First-principles data

Crystal  System  Functional  Remark  Vertical level above valence band of Si (charge 0 to +1) [eV]  Relaxation energy after the vertical transition (charge 0 to +1) [eV]  Mass-weighted displacement ΔQ between the charge states (+1/0) [amu^½ Å]
interstitial H near the interface of HfO2/SiO2 on Si(110)  0.1 Å into the Si from interface 1, the upper (110) face of Si against SiO2, bonded to 1 O at charge +1, bonded to 1 Si at charge -1  HSE06  one site in one model; one charge is only metastable; its rebonding leaves an atom further out short of a bond; its depth differs with its charge; this method missed its lab check; includes rebonding  0.08  1.06  5.4